Calculated properties

Task: estimate the HSE06+D3 result for yttrium oxyfluoride (YOF) (R-3m) (non-spin-polarized).
Answer: calculated least direct gap 6.69 eV and density 5.18 g/cm³
In the lab, YOF (phase not stated) shows a density of 5.18 g/cm³.

Task: estimate the r2SCAN+rVV10 result for vanadium(III) oxyfluoride (VOF) (P2_1/m).
Answer: energy of formation -2.96 eV/atom